Simulation summary

According to optB88-vdW//rev-vdW-DF2, WOF4* → WOF3* + F* on tetragonal WSi2(112), Si-terminated, 3.2 N(CH3)2 nm⁻² precoverage (1.24 nm² cell) (remark: the same calculation in rev-vdW-DF2 missed its lab check on clean surfaces' barriers; DFT didn't follow the whole path) has an activation energy (E_a) relative to the adsorbed reactant state of 0.48 eV.

According to optB88-vdW//rev-vdW-DF2, the elementary step NH3* → NH2* + H* on C6H6-covered Mo(321) with 1.2 preadsorbed C6H6 per nm² (1.67 nm² cell) (remark: the same calculation in rev-vdW-DF2 missed its lab check on clean surfaces' barriers) has an activation energy (E_a) relative to the adsorbed reactant state of 0.65 eV and an E_a,rev (from separately adsorbed products) of 2.07 eV.

At the rev-vdW-DF2 level, the reaction N2H4* → 2 NH2* on Ru(10-15) precovered with 1.2 chd per nm² (1.69 nm² cell, chd: 1,3-cyclohexadiene) (remark: this method missed its lab check on clean surfaces' barriers) shows an activation energy (E_a) relative to the adsorbed reactant state of 0.22 eV and an E_a,rev (from separately adsorbed products) of 2.72 eV.

At the r²SCAN+rVV10//rev-vdW-DF2 level, the reaction CHCNH* → CHCN* + H* on Al/Cu-terminated η2-CuAl(001) (axes b < c < a) (remark: the same calculation in rev-vdW-DF2 missed its lab check) shows an activation energy (E_a) relative to the adsorbed reactant state of 0.92 eV.

According to rev-vdW-DF2, Ir(100): N2* → 2 N* (remark: this method missed its lab check) has an activation energy (E_a) relative to the adsorbed reactant state of 1.15 eV and a TS energy vs. gas-phase reactant of 0.45 eV.

At the rev-vdW-DF2 level, the fragmentation Ta(CH2)(CH3)(a) → Ta(CH3)(a) + CH2(a) on (10-11)-oriented ε-TaN with nitrogen termination (remark: this method missed its lab check) shows an activation energy (E_a) relative to the adsorbed reactant state of 0.69 eV.

According to r²SCAN+rVV10//rev-vdW-DF2, the reaction Ti(CH3)2Cp2* → Ti(cyclo[CCHCHCHCH])(CH3)2(Cp)* + H* on Si/Ti-terminated C54-TiSi2(131) (axes a < b < c) (remark: the same calculation in rev-vdW-DF2 missed its lab check) has an activation energy (E_a) relative to the adsorbed reactant state of 0.97 eV and a TS energy vs. gas-phase reactant of -1.03 eV.

At the rev-vdW-DF2 level, the reaction RhCp(CO)2* → Rh(cyclo[CCHCHCHCH])(CO)2* + H* on Rh(211) precovered with 7.9 NH per nm² (1.78 nm² cell) (remark: this method missed its lab check on clean surfaces' barriers; an adsorbate's ring lies on the surface, and has nearly left its metal; the barrier may be too low, as DFT didn't follow the whole path; DFT didn't follow the whole path; the saddle is mainly another motion than the bond's breaking) shows an activation energy (E_a) relative to the adsorbed reactant state of 0.93 eV.

At the optB88-vdW//rev-vdW-DF2 level, the reaction Al(CH3)2Cl* → Al(CH3)2* + Cl* on Al-terminated RuAl(100) precovered with 2.5 Me-amd per nm² (1.61 nm² cell, Me-amd: N,N'-dimethylacetamidinate) (remark: the same calculation in rev-vdW-DF2 missed its lab check on clean surfaces' barriers; the saddle has no imaginary mode on a rigid slab; the layer rearranges into a higher form than its reference, and a lower one may exist) shows an activation energy (E_a) relative to the adsorbed reactant state of 0.33 eV.

At the RPBE//rev-vdW-DF2 level, decomposition of adsorbed SiF(CH3)2 to adsorbed SiFCH3 and adsorbed CH3 on the Pt(111) surface shows an activation energy (E_a) relative to the adsorbed reactant state of 0.60 eV.

At the r²SCAN+rVV10//rev-vdW-DF2 level, decomposition of Mo(PF3)6* to Mo(PF3)5* + PF3* on t-MoSi2(112) with Si termination and a precoverage of 2.4 Cl/nm² (1.65 nm² cell) (remark: the same calculation in rev-vdW-DF2 missed its lab check on clean surfaces' barriers) shows an activation energy (E_a) relative to the adsorbed reactant state of 1.73 eV, a TS energy vs. gas-phase reactant of 0.99 eV and a change in transition-state energy from the clean surface, with both energies relative to the gas of 0.16 eV.

According to r²SCAN+rVV10//rev-vdW-DF2, the reaction AlH3(N(CH3)3)* → AlH2(N(CH3)3)* + H* on Al-terminated γ-TiAl(110) precovered with 8.8 CH3 per nm² (1.37 nm² cell) (remark: the same calculation in rev-vdW-DF2 missed its lab check on clean surfaces' barriers; the surface itself rearranges; the layer rearranges into a lower form than its reference; it may split as it lands; counts from the reactant's rearranged layer; the search may have missed a lower arrangement of the layer; may include a further rebuilding of the surface; the layer is metastable; the slab's lower magnetic state isn't used) has an activation energy (E_a) relative to the adsorbed reactant state of 0.84 eV.

At the rev-vdW-DF2 level, dissociation of adsorbed AlH3 into AlH2* and H* on Al-terminated Ni2Al3(10-11) (remark: this method missed its lab check) shows an activation energy (E_a) relative to the adsorbed reactant state of 0.42 eV and a TS energy vs. gas-phase reactant of -1.95 eV.

According to optB88-vdW//rev-vdW-DF2, the reaction Hf(NH2)CpCl2* → Hf(NH2)CpCl* + Cl* on Hf/N-terminated HfN(100) (remark: the same calculation in rev-vdW-DF2 missed its lab check) has an activation energy (E_a) relative to the adsorbed reactant state of 0.29 eV.

At the r²SCAN+rVV10//rev-vdW-DF2 level, Al(CH3)3* → Al(CH3)2* + CH3* on I-precovered (5.2 nm⁻²) Al/Sc-terminated Al3Sc(111) (1.16 nm² cell) (remark: the same calculation in rev-vdW-DF2 missed its lab check on clean surfaces' barriers; the layer rearranges into a higher form than its reference, and a lower one may exist) shows an activation energy (E_a) relative to the adsorbed reactant state of 0.55 eV, an E_a,rev (from separately adsorbed products) of 0.83 eV and a TS energy vs. gas-phase reactant of -0.11 eV.

According to r²SCAN+rVV10//rev-vdW-DF2, MoP(PF3)3* → MoP(PF3)2* + PF3* on the Mo/N-terminated β-Mo2N(001) surface (remark: the same calculation in rev-vdW-DF2 missed its lab check; the program warned about an electronic state; only an estimate, as no saddle converged; the top lies below the separated reactants or products) has an activation energy (E_a) relative to the adsorbed reactant state of 0.12 eV.